Simulation summary

[r2SCAN meta-GGA] rhombohedral ScIn3S6 (R3), temp. 300 K: lattice thermal conductivity κL = 2.8 W/m·K, isotopically pure lattice thermal conductivity = 2.8 W/m·K, lattice thermal conductivity at a grain size of 100 nm = 1.7 W/m·K, lattice heat diffusivity = 1.6 mm²/s, isochoric heat capacity per unit volume = 1.73 MJ/(m³ K), specific-heat-weighted anharmonic phonon linewidth in percent of frequency = 3.0